First-principles data

| Crystal | Case | Method | Remark | Substitution energy (S taken from gaseous H2S minus H2, Co returned to ferromagnetic solid Co) [eV] |
|---|---|---|---|---|
| S in place of one Co atom 4.3 Å below the Co/Si-terminated CoSi(100) surface | S relaxes off the site | r²SCAN+rVV10 on rescaled rev-vdW-DF2 geometries | the same calculation in rev-vdW-DF2 missed its lab check on pure metals; the slab may have a lower magnetic state; the clean slab may be magnetic | 4.74 |